{"formula": "GaAs(110) [F-43m]/CaO(100) [Fm-3m] interface", "xc": "r2SCAN+rVV10", "work of separation per unit area [J/m^2]": 0.464, "closest atomic contact across the interface [Å]": 1.92, "interface dipole (ID) [eV]": 1.82}
{"formula": "CoAl(110) on N-ended TaN(11−21) (ε-TaN structure)", "xc": "r2SCAN+rVV10", "interface separation energy [J/m^2]": 3.02, "W_adh (upper limit 2 × metal surface energy) [J/m^2]": 3.02, "wetting angle [degrees]": 82.5, "equilibrium interfacial distance d_0 [Å]": 1.36}